First-principles data

The point defect $\mathrm{Li_{Mg}}$ in K1 Mg1 Rb1 S4 Sn1 (I222) was studied in the study of a defect (r²SCAN, against HSE06's band edges, with one trapped carrier's self-interaction removed), where its defect formation energy E$_{f}$ (E$_{F}$ at midgap, most favorable chemical potentials) equals 0.16 eV.

As1 Cu3 (111) (Pm$\bar{3}$m) (slab: large) was studied in the study of adsorption in HSE06 (starting from r²SCAN's structures), where its HSE06-calculated sulfur adsorption energy ΔE_S equals -0.61 eV.

Within PBEsol, the (11-2) surface of ScTi2Ir3 (C2/m) is found to have a vacuum work function of 4.21 eV.

B14 C6 Mg3 N8 (P$\bar{3}$) was studied in r²SCANh, where its calculated band gap equals 2.16 eV.

Within HSE06, Cs1 Mg1 Te3 Y1 (Cmcm) is found to have a calculated band gap of 2.40 eV.

KAlPaN3 (Cmcm) was studied in r2SCAN, where its density ρ equals 5.31 g/cm³, its energy relative to competing phases equals 193 meV/atom and its cohesive energy E$_{c}$ equals 5.49 eV atom⁻¹.

Na2 Se4 Si1 Zn1 (P4/nbm) was studied in HSE06, where its calculated smallest direct gap equals 2.73 eV.

Within r2SCAN, Na1 Sc1 Se2 (R$\bar{3}$m) is found to have a cell volume per atom of 22.9 Å³/atom.